Computed values

RPBE gives In at an Co lattice site, (0001)⟨11-20⟩ edge dislocation, in Co (P6_3/mmc, hexagonal) (b = 1/3⟨11-20⟩, ξ ∥ ⟨1-100⟩, gliding on (0001), periodic images of the defect 8.7 Å apart along the line) (remark: the same calculation in r2SCAN missed its lab check in other metals) a defect–dislocation binding energy, positive for attraction of 0.70 eV.

r2SCAN predicts that a substrate-free layer, 0.73 nm thick, parallel to the (11-20) plane of WC (P-6m2, hexagonal) (conduction along [1-100] at 300 K, 5 atomic planes thick) (remark: not checked against measurements; magnetic here, unlike the bulk, perhaps spuriously; functionals differ widely on its moments) has a width-normalised ballistic conductance for a chemical potential shift of -0.2 eV of 3.28 G₀/nm, a width-normalised ballistic conductance for a chemical potential shift of -0.1 eV of 3.05 G₀/nm, a width-normalised ballistic conductance for a chemical potential shift of +0.1 eV of 2.86 G₀/nm and a width-normalised ballistic conductance for a chemical potential shift of +0.2 eV of 3.48 G₀/nm.

transition-state theory on optB88-vdW//r2SCAN+rVV10 predicts that the reaction O-H* + AlCl3 → O-AlCl2* + HCl on methylated amorphous SiO2 (a model of SiOCH), with 2.8 Si-CH3 and 1.4 OH per nm² (1.45 nm² cell, gas at 10 Pa) (remark: r2SCAN+rVV10 missed its lab check on sticking probabilities; a lower path may exist; one patch of a glass that a learned potential made; the slab may have a lower form) has a log10 of the net rate per site in s⁻¹ at 150 °C, ignoring competing reactions of 4.2, a log10 of the net rate per site in s⁻¹ at 250 °C, ignoring competing reactions of 4.3, a log10 of the net rate per site in s⁻¹ at 350 °C, ignoring competing reactions of 4.2 and a log10 of the net rate per site in s⁻¹ at 450 °C, ignoring competing reactions of 4.2.

transition-state theory on rev-vdW-DF2//r2SCAN+rVV10 gives the reaction O-H* + SiMe3(NMe2) → O-SiMe3* + HNMe2 (SiMe3(NMe2) = (dimethylamino)trimethylsilane) on OH/NH-covered β-Si3N4(0001), with 6.0 OH nm⁻² and 6.0 NH nm⁻² (in-plane cell area 1.50 nm², pressure of the gas 10 Pa) (remark: this method missed its lab check on sticking probabilities; a higher saddle may lie on the way; the saddle covers only part of the step; the slab has a lower form) an Arrhenius activation energy of the reaction from the adsorbed state at 250 °C of 0.79 eV, a log10 k_fwd (k_fwd in s⁻¹, adsorbed reactant) at 250 °C of 3.1, a decadic logarithm of the reverse reaction rate constant, k in s⁻¹, at 250 °C of -0.9 and a log10 of the reaction probability per surface collision at 250 °C of -6.5.

rev-vdW-DF2 predicts that RuCp2 adsorbed on Ru(0001) precovered with 7.5 NH per nm² (1.59 nm² cell) (remark: this method missed its lab check on clean surfaces) has a surface binding energy of the adsorbate, E_b (negative if bound) of -0.79 eV.

optB86b-vdW gives a stack of MoS2, MoS2 and WS2 (bottom to top) in AbA BcB CaC stacking (stacking sequence read from the bottom up, capital letters denote anions, lattice-matched by strain) (remark: not checked against measurements) a calculated bandgap of 1.08 eV.

PBE0-D3(BJ)/SMD//B3LYP-D4 gives Si–O bond breaking mediated by two HF in the SiO2 model compound Si(OH)2F-OSi(OH)3 in water (1 M pre-complexed etchant, +3 explicit H2O, associative route) (remark: this method missed its lab check; the change with temperature is unreliable) a log10 k (Eyring, per bond, k in s⁻¹, 80 °C, 1 M preassociated etchant) of 4.9.

ωB97M-V/C-PCM//B3LYP-D4 predicts that the aqueous cleavage of the Y-O bond of YCl2(H2O)-OY(OH)2(H2O) (a cluster model of Y2O3) by H3PO4 (3 further explicit waters, etchant at 1 mol/L, a path on which the metal first binds the new group) (remark: this method missed its lab check; the metal has fewer neighbors than in many solids, so may react far more easily than its film; the metal may hold too few waters; ωB97M-V's barriers on metals are below measured ones; forms with a further bridge, which can be much lower, were left out) has a Gibbs energy of activation at 25 °C taken as the largest increase from the reactants or any preceding minimum of 53.6 kJ/mol and a base-10 logarithm of the per-bond Eyring rate in s⁻¹ at 25 °C and an etchant concentration of 1 mol L⁻¹ of 3.4.